Simulation summary

DFT-HSE06 predicts that Al on Ga's site next to Fe on Ga's site in wurtzite GaN [P63mc] (charge 0, spin 5/2, about C1 symmetry, nucleus: Ga with 4 N at 1.94 to 1.95 Å, 3.18 Å from the atom with the most spin, the higher in isotropic coupling's size of 2 such) (remark: the isotropic part lacks core polarization) has a ⁶⁹Ga principal hyperfine coupling constant (smallest in magnitude) of 5.22 MHz, an intermediate-magnitude principal value of the ⁶⁹Ga hyperfine tensor of 6.01 MHz and a ⁶⁹Ga principal hyperfine coupling constant (largest in magnitude) of 8.41 MHz.
HSE06 at r2SCAN's lattice gives an O-site vacancy complexed with Na at the Zn position in B4 zinc oxide (charge +1, C1 but nearly Cs symmetry, atom: the defect's Na, with 3 O as neighbours) a highest single-atom vibrational wavenumber with all other atoms frozen of 290 1/cm.
r2SCAN ΔSCF on r2SCAN+rVV10 geometries predicts that a Si atom (bonded to 3 O and C) of intact adsorbed Si(nPr)(OMe)3 on Ru(0001) surface with a 1/4 ML p(2×2) oxygen adlayer in hcp hollow sites (adsorbate coverage of 0.57 per nm²) (remark: its lab check passed, but had no case like this) has a binding energy of the Si 2p3/2 photoemission line (zero at the Fermi level, calibrated using one measured line) of 102.25 eV.
PBEsol ΔSCF on r2SCAN+rVV10 geometries predicts that a C atom (bonded to H, 2 C and Co) of intact adsorbed CoCp(CO)2 on bare, unpassivated (100) TiN (adsorbate coverage of 0.86 per nm²) (remark: not checked against measurements; partly dissociated, with a bond stretched by over 18%) has a core-level C 1s binding-energy shift (relative to C bonded to H, 2 C and Co in gaseous CoCp(CO)2, after adding the adsorbate-free surface's work function) of -3.57 eV.